P4mm BaTiO3(110) on Pm-3m Ca3PN(110)
functional: r²SCAN+rVV10
ideal work of separation: 0.87 J m⁻²
d_min (film–substrate): 2.20 Å
interface dipole barrier: 1.29 eV

ScPO₄ (100) (zircon structure)/Ru (0001) interface
functional: r²SCAN+rVV10
remark: this method failed a lab check: a work of adhesion's change between two substrates
ideal work of separation: 0.93 J m⁻²
W_adh (upper limit 2 × metal surface energy): 0.93 J m⁻²
contact angle θ: 136 deg